DFT results

| compound | symmetry | method | bulk modulus B [GPa] |
|---|---|---|---|
| Ti5VC3 | C2/m | DFT-r2SCAN | 203 |
| ZnAlAsS | No. 31 | DFT-r2SCAN | 74 |
| double perovskite Ca$_3$WO$_6$ | - | DFT-r2SCAN | 132 |
| Nb$_2$CP MAX phase | - | DFT-PBEsol | 243 |
| BaMg$_3$Ge$_2$ | No. 12 | DFT-r2SCAN | 45 |
| YMnSi | No. 129 | DFT-r2SCAN | 86 |
| hexagonal ZrO | - | DFT-r2SCAN | 211 |
| CaBi$_2$Ta$_2$O$_9$ | No. 36 | DFT-r2SCAN | 83 |
| Ti$_3$Ni$_2$Zn$_3$ | No. 189 | DFT-r2SCAN | 137 |
| Ti$_5$Te$_8$ | No. 12 | DFT-r2SCAN | 47 |
| CuAl$_3$P$_2$Se$_2$ | No. 115 | DFT-r2SCAN | 82 |
| SrGeSe$_2$ | No. 26 | r²SCAN+rVV10 | 43 |